Q: What does PBEsol give for NbMn4Mo5 in No. 123?
A: The enthalpy of formation is 0.13 eV/atom.